Computed values

DFT (r2SCAN) run on Hf2VTe6 (C2/m), two-dimensional crystal, 2L finished: spin polarisation near the Fermi level = 53.21 %, largest spin moment on one atom = 1.925 μB
hybrid DFT (HSE06) run on MgZr2In (P4/mmm), Pb substituting for Mg, 1 in 8 finished: density of states within about 0.4 eV of the Fermi level = 0.644 states/eV per atom